When LaLuO3 perovskite ((111)-oriented film under +2% biaxial strain, space group P21/c) is calculated with r²SCAN+rVV10 (remark: not checked against measurements; 4f levels left out), the O contribution to the valence band maximum is 0.88, the Lu contribution to the valence band maximum is 0.07, the La contribution to the valence band maximum is 0.05, the relative contribution of La orbitals to the CB edge is 0.72 and the relative contribution of Lu orbitals to the CB edge is 0.26.

We ran RPBE//rev-vdW-DF2 on the reaction CHC(O)CHC(O)O* + O* → CC(O)CHC(O)O* + OH* on the Pt(111) surface and found that its transition-state energy relative to the separately adsorbed reactants is 1.46 eV.

When a ferroelectric o-phase (Pca21) Hf0.5Zr0.5O2 (001) layer between two grounded Ru (0001) contacts (8 cation planes thick, ordered alloy, hcp Ru strained to fit the film, abrupt single-domain model, polarization counted from cubic fluorite, polarized from bottom to top, with one O moved from the film's outermost layer into the electrode at the bottom interface, one per 79 Å², neutral cell, planes counted from the interface that the polarization points away from) is calculated with r²SCAN+rVV10 (remark: not checked against measurements; the electrode is strained by up to 5.9%), the band shift ΔE in cation layer 1 (defective minus pristine, Fermi levels aligned) is -0.08 eV, the band shift ΔE in cation layer 2 (defective minus pristine, Fermi levels aligned) is -0.11 eV, the band shift ΔE in cation layer 3 (defective minus pristine, Fermi levels aligned) is -0.11 eV, the band shift ΔE in cation layer 4 (defective minus pristine, Fermi levels aligned) is -0.08 eV, the band shift ΔE in cation layer 5 (defective minus pristine, Fermi levels aligned) is -0.05 eV and the band shift ΔE in cation layer 6 (defective minus pristine, Fermi levels aligned) is -0.02 eV.

We ran r²SCAN on an O atom (bonded to 2 Ga and 1 Zn; 1.87 Å from the defect) at an O vacancy holding two H (charge +2; as one H on metal and a hydroxyl; the missing O was bonded to 1 Ga and 3 Zn; nearest metals Ga at 1.6 Å, Zn at 2.1 Å, Zn at 2.1 Å, Zn at 2.6 Å and In at 3.4 Å) in amorphous multicomponent oxide with In, Ga and Zn cations in a mole ratio of 1:3:6 (remark: such values missed their lab check; a learned potential made the glass) and found that its oxygen-17 quadrupolar coupling C_Q is 3.69 MHz and its asymmetry parameter η of the electric field gradient tensor is 0.48.

We ran r²SCAN+rVV10 on the reaction Si-H + HCl → Si-Cl + H2 of one molecule with one Si-H bond in hydrogenated amorphous silicon carbonitride (SiCN:H) with 21% H (modelled as Si46N32C26H28) (at one 1.49 Å bond picked for a low transition state and for a low product, with the attacked Si bonded to 1 H, 2 N and 1 C, and the leaving H to 1 Si, at the transition state) (remark: the glass is a bond-switching model) and found that its Bader charge on the attacked Si atom is 2.85 e, its partial charge (Bader) on the leaving H is -0.35 e, its q_Bader(Cl of the molecule) is -0.65 e and its Bader charge q(H) of the transferred atom is 0.21 e.

We ran r²SCAN+rVV10 on a Na adatom on Pd(111) (remark: this method missed its lab check on metal adatoms; the slab's magnetism may be an artefact) and found that its ΔE_ads from the free atom (negative = exothermic) is -2.741 eV.

We ran LAK on r²SCAN geometries on an O atom (bonded to 1 In, 1 Ga and 2 Zn; 3.42 Å from the defect) at an O vacancy holding one H (charge +1; as H on metal; the missing O was bonded to 4 Zn; nearest metals Zn at 1.9 Å, Zn at 1.9 Å, Zn at 1.9 Å, Zn at 2.2 Å and Ga at 3.4 Å) in amorphous multicomponent oxide with In, Ga and Zn cations in a mole ratio of 5:1:6 (remark: such values missed their lab check; a learned potential made the glass) and found that its oxygen-17 quadrupolar coupling C_Q is -1.34 MHz.

When interstitial Si near the interface of HfO2/SiO2 on Si(001) (2.2 Å into the amorphous SiO2 from interface 2, the first interface of SiO2 with HfO2, bonded to 4 O at charge +2, bonded to 2 O at charge 0, Fermi level at the VBM of Si, against Si) is calculated with r²SCAN (remark: one site in one model; includes a wider rearrangement of the stack; the defect moves or rebonds away from this site; not checked against measurements), the E_f (q = 0) is 2.25 eV.